Compound; Symmetry; Theory; Result
AuCuMgLa; #216; r2SCAN; "mean atoms-in-molecules (AIM) basin volume for La 21.5 Å³; mean atoms-in-molecules (AIM) basin volume for Mg 8.0 Å³; mean atoms-in-molecules (AIM) basin volume for Cu 24.7 Å³; mean atoms-in-molecules (AIM) basin volume for Au 33.0 Å³"
Ag₂CaF₈; #97; HSE06; calculated VBM–CBM gap 3.41 eV
GeOSe; #14; r2SCAN + spin-orbit coupling; "spin-orbit-induced spin splitting in the valence band 0.00 meV; valence-band spin-splitting coefficient α 0.00 eV Å; SOC-induced conduction-band spin splitting 0.00 meV; coefficient α of the linear-in-k spin splitting in the conduction band 0.00 eV Å"
ThTl₂Cl₆; #14; r2SCAN+rVV10; conduction-band effective mass 6.50 mₑ
Y2Ni3IrGa4; P-4m2; r2SCAN; "mean atoms-in-molecules (AIM) basin volume for Y 15.2 Å³; mean atoms-in-molecules (AIM) basin volume for Ni 16.0 Å³; mean atoms-in-molecules (AIM) basin volume for Ir 22.8 Å³; mean atoms-in-molecules (AIM) basin volume for Ga 15.6 Å³"
Ir₂RhNi; #12; r2SCAN; "plasma energy 6.63 eV; square root of the mean-square Fermi velocity 4.80 ×10⁵ m/s; ρ_0λ product 6.04 ×10⁻¹⁶ Ω m²; minimum unscreened plasma frequency 5.12 eV; maximum Drude plasma frequency 7.54 eV; resistivity scaling figure of merit ρλ for the best axis 4.91 ×10⁻¹⁶ Ω m²"
Sr3Pt2Ge4; C2/m; r2SCAN; bulk elastic modulus 66 GPa
MgCu2Zn9; P6/mmm; r2SCAN; worst-axis resistivity scaling figure of merit ρ_0 × λ 10.5 ×10⁻¹⁶ Ω m²